Simulation summary

Calculations on HfWO5 (space group Pmma, No. 51) with LDA (remark: doubtful: it includes the strain energy of another functional's geometry) yield an E_f of -2.99 eV/atom.

With PBE, we obtain for Mo9PtNiCu (space group P4mm) (+2.4% biaxial strain in the (001) plane, other dimensions held) a DOS near E_F (about ±0.4 eV) of 0.813 states/eV per atom.